crystal; space group; functional; remark; incompressibility [GPa]
Au4LaBa3; P4/mmm; PET-OMat-S (machine-learned potential); -; 37
Au4NiPt5; P4/mmm; EAM (force field); doubtful: it relaxed to a cell whose proportions differ from the given one's by over 8%; 218